DFT results

According to r²SCAN, Mo9 Ni7 P6 [P-1] (partner: Mg(0001), face: (0 0 1)) has a work of adhesion at the interface with Mg(0001) calculated with the r2SCAN functional of 2.80 J/m² and an adhesion-to-cohesion ratio for contact with magnesium (0001) at the r²SCAN level of 2.29. At the r²SCAN level, zincblende ZnSe shows a work of adhesion at the interface with Mg(0001) calculated with the r2SCAN functional of 0.53 J/m², a r²SCAN-calculated excess energy per unit area of the interface with Mg(0001) of 0.51 J/m² and an adhesion-to-cohesion ratio for contact with magnesium (0001) at the r²SCAN level of 0.434. At the r²SCAN level, Ga2 La1 Mg6 [P4/mmm] shows a work of adhesion at the interface with Mg(0001) calculated with the r2SCAN functional of 1.22 J/m².